Simulation summary

r2SCAN on HSE06 geometries gives the Sc<sub>Sn</sub> defect in rutile SnO<sub>2</sub> (charge 0, spin 1/2, about Cs symmetry) a total spin population on the O atoms of 1.04 electrons, a total spin population on the Sc atoms of -0.01 electrons and a total spin population on the Sn atoms of -0.03 electrons.
DFT (r2SCAN) predicts that F at a vacancy trap on the C sublattice of Ti<sub>2</sub>AlC in P6<sub>3</sub>/mmc (remark: not checked against measurements) has a log₁₀ c<sub>v</sub> for 50% F trapping at 100 °C (c<sub>v</sub> in vacancies per host atom) of -19.3, a log₁₀ c<sub>v</sub> for 50% F trapping at 400 °C (c<sub>v</sub> in vacancies per host atom) of -10.7 and a log₁₀ c<sub>v</sub> for 50% F trapping at 800 °C (c<sub>v</sub> in vacancies per host atom) of -6.7.
r2SCAN+rVV10 predicts that an isolated Ru atom adsorbed on the basal plane of single-layer 1T-PtS<sub>2</sub> (remark: a lower site may have been missed; functionals disagree on its spin) has a nearest-neighbour distance to S at the saddle point for the most facile hop of 2.14 Å, an elevation above the unadsorbed surface's outermost atom at the activated state of the easiest hop of 0.88 Å, a Bader charge at the transition state of the lowest-barrier hop of 0.57 e and a magnitude of the adatom's Hirshfeld magnetic moment (spin only) at the easiest hop's transition state of 1.87 Bohr magnetons.
rev-vdW-DF2 gives a single Mn adatom on monolayer MoSe2 (remark: the same calculation in r2SCAN+rVV10 missed its lab check on metal adatoms; a closer site of lower spin may have been missed) an adsorption energy relative to the free atom (negative = bound) of -0.731 eV.
LAK on r2SCAN geometries gives an O atom (bonded to 2 In, 1 Ga and 1 Zn; 3.08 Å from the defect) at an O vacancy holding one H (charge -1; as H on metal; the missing O was bonded to 2 In and 1 Ga; nearest metals In at 1.9 Å, Ga at 1.9 Å, In at 2.4 Å, Zn at 2.6 Å and Zn at 3.3 Å) in a-InGaZnO (In:Ga:Zn = 2:1:3) (remark: such values missed their lab check; a learned potential made the glass; it may ionize in a larger cell; metals trap two of the electrons, and in HSE06 such forms are almost never as stable as charge +1) a ¹⁷O C_Q of 3.49 MHz.
hybrid DFT (HSE06) gives the (P<sub>N</sub>–Fe<sub>Ga</sub>) defect complex in wurtzite GaN in P6<sub>3</sub>mc (charge -1, spin 2, about Cs symmetry, nucleus: Fe with 3 N at 1.99 to 2.07 Å and 1 P at 2.25 Å, part of the defect and with the most spin) (remark: transition-metal guests' couplings missed their lab check; the orbital term is left out, and may be large) an isotropic hyperfine constant a of iron-57 of -12.2 MHz and a ⁵⁷Fe dipolar hyperfine parameter A<sub>dip</sub> (A∥ = A<sub>iso</sub> + 2A_dip) of 5.55 MHz.
hybrid DFT (HSE06) predicts that an N vacancy near the interface of SiO2 on Si3N4 (model 2) (2.2 Å into the amorphous Si3N4 from interface 2, at a site bonded to 3 Si, Fermi level at the VBM of amorphous Si3N4, against N2 molecules) (remark: one site in one model; not converged with the cell's size; not checked against measurements) has a defect formation energy E<sub>f</sub> for q = +3 of -2.21 eV and a defect formation energy E<sub>f</sub> for q = +2 of 0.26 eV.
DFT (r2SCAN) gives the (V<sub>O</sub>–Lu<sub>Hf</sub>) defect complex in monoclinic HfO<sub>2</sub> in P2<sub>1</sub>/c (on the O site with 3 Hf neighbours at a mean 2.08 Å, net spin 1 μB at charge 0 and 0 μB at charge -1) (remark: such values missed their lab check) an E(q = 0, R<sub>eq</sub> of q = -1) − E(q = 0, R<sub>eq</sub> of q = 0) of 0.92 eV, a Huang–Rhys S of the final charge state 0 after a vertical transition at the geometry of charge state -1 of 29, an effective vibrational quantum ħΩ at charge 0 along the generalized coordinate Q between charge states 0 and -1 of 25 meV, an E(q = -1, R<sub>eq</sub> of q = 0) − E(q = -1, R<sub>eq</sub> of q = -1) of 0.85 eV, a Huang–Rhys S of the final charge state -1 after a vertical transition at the geometry of charge state 0 of 27 and an effective vibrational quantum ħΩ at charge -1 along the generalized coordinate Q between charge states 0 and -1 of 24 meV.